Calculated properties

Crystal & Space group & Case & Method & Remark & Result \\
\hline
Mo$_{4}$Fe$_{3}$ & No. 65 & neutral point defect Va$_{Mo}$ (15-fold site), 42-atom host supercell & PBEsol & doubtful & mean density of states in a window of roughly ±0.4 eV centred on E$_{F}$ 0.996 states/eV per atom; total spin moment per cell 0.000 μB; highest spin moment of any atom 1.201 μB \\
AuInSSe & No. 8 & - & PBEsol & - & mean density of states in a window of roughly ±0.4 eV centred on E$_{F}$ 0.248 states/eV per atom; Voigt–Reuss–Hill shear modulus 10.91 GPa; polycrystalline Young's modulus (Hill) 30.44 GPa; ν$_{H}$ 0.396; v$_{L}$ (polycrystal) 3.054 km s⁻¹; polycrystalline transverse sound velocity 1.269 km s⁻¹ \\
Y$_{3}$Fe$_{4}$Si$_{4}$ & No. 121 & - & HSE06 & - & mean density of states in a window of roughly ±0.4 eV centred on E$_{F}$ 0.550 states/eV per atom \\
Zr3Pd4 & R-3 & - & PBEsol & - & mean density of states in a window of roughly ±0.4 eV centred on E$_{F}$ 0.799 states/eV per atom \\
CaMg$_{3}$Zn & No. 11 & (010) slab, film thickness 4.3 Å & r2SCAN & - & average nearest-neighbor distance ⟨d$_{NN}$⟩ 2.801 Å; z$_{max}$ − z$_{min}$ of the slab's atomic positions 2.091 Å; separation of the closest pair of atoms 2.721 Å \\
Ga$_{6}$N$_{5}$Sb & No. 6 & neutral point defect Va$_{Ga}$ (site 3 of 6), 24-atom cell, μ$_{i}$ = μ$_{i}$(pure element) & HSE06 & doubtful: it includes the strain energy of another functional's geometry & formation enthalpy -0.37 eV \\
Nb2PtPd9 & P4/mmm & - & rev-vdW-DF2 & - & mean density of states in a window of roughly ±0.4 eV centred on E$_{F}$ 0.528 states/eV per atom \\
YAgSe$_{2}$ & No. 113 & - & PET-OMat-S (machine-learned potential) & - & Voigt–Reuss–Hill shear modulus 25.29 GPa; polycrystalline Young's modulus (Hill) 65.08 GPa; elastic stiffness constant C$_{11}$ 81.81 GPa; elastic stiffness constant C$_{12}$ 38.85 GPa; elastic stiffness constant C$_{13}$ 37.51 GPa; elastic stiffness constant C$_{33}$ 68.05 GPa \\
Ga$_{5}$P$_{3}$Sb$_{2}$ & No. 44 & point defect Ge$_{P}$ (site 1 of 2), 1 in every 9 substituted & PBEsol & - & mean density of states in a window of roughly ±0.4 eV centred on E$_{F}$ 0.146 states/eV per atom \\
In$_{3}$GaTe$_{3}$Se & No. 8 & point defect I$_{Te}$ (site 2 of 2), I doping level: 8.33% & PBEsol & - & calculated gap between the highest occupied and lowest unoccupied levels 0.000 eV \\
orthorhombic BeSiN$_{2}$ & No. 33 & point defect Se$_{N}$ (site 2 of 2), 1 in every 32 substituted & PBEsol & doubtful: the cell isn't fully relaxed & substitution energy E$_{sub}$ 6.90 eV \\
Ag3In & C2/m & Pb substituting for In, 1 in 8 & r2SCAN & - & a 5.931 Å; lattice constant b 5.928 Å; cell length c 8.939 Å; average nearest-neighbor distance at the 12-coordinate dopant site 3.024 Å; relative change in mean atomic volume 1.220 % \\